- RaSnWO$_6$ [P2$_1$/c, No. 14]: r2SCAN volume 14.7 A^3/atom